Simulation summary

Within Boltzmann equation in r²SCAN, with Zn's mass set to 24.3, LiO4VZn [Cmcm, #63] (temperature: 300, mass of: Zn, mass: 24.3) is found to have a share of the lattice thermal conductivity that is tunnelling between modes at 300 K by the Boltzmann equation in r2SCAN, with one element's mass changed of 12 %, a share of the heat-carrying phonons' scattering that is by four-phonon collisions at 300 K by the Boltzmann equation in r2SCAN, with one element's mass changed of 10 %, a free path beyond which half of the heat is carried at 300 K by the Boltzmann equation in r2SCAN, with one element's mass changed of 12.0 nm, a lattice thermal conductivity along a at 300 K by the Boltzmann equation in r2SCAN, with one element's mass changed of 5.13 W/(m K), a lattice thermal conductivity along b at 300 K by the Boltzmann equation in r2SCAN, with one element's mass changed of 4.93 W/(m K) and a lattice thermal conductivity along c at 300 K by the Boltzmann equation in r2SCAN, with one element's mass changed of 5.26 W/(m K).